First-principles data

With r2SCAN meta-GGA, we obtain for tetragonal Pt2SrZr (#123) a DOS at the Fermi level of 0.51 per eV per atom. With r²SCAN+rVV10, we obtain for orthorhombic As4Sr3Ta (#62) a DOS at the Fermi level of 0.10 per eV per atom. Calculations on KNb4O6 (P4/mmm) with r2SCAN meta-GGA yield a DOS at the Fermi level of 0.26 per eV per atom. With r2SCAN meta-GGA, we obtain for orthorhombic IrLa2S5 (#55) a DOS at the Fermi level of 0.41 per eV per atom. Calculations on trigonal GaLa2Pd6 (#164) with r2SCAN meta-GGA yield a DOS at the Fermi level of 0.26 per eV per atom. Calculations on GaSnO2 (R-3m) with r2SCAN meta-GGA yield a DOS at the Fermi level of 0.10 per eV per atom. With r2SCAN meta-GGA, we obtain for tetragonal Au4Sc5Zr (#123) a DOS at the Fermi level of 0.75 per eV per atom. Calculations on orthorhombic GaPd14Rh (#38) with r2SCAN meta-GGA yield a DOS at the Fermi level of 1.15 per eV per atom.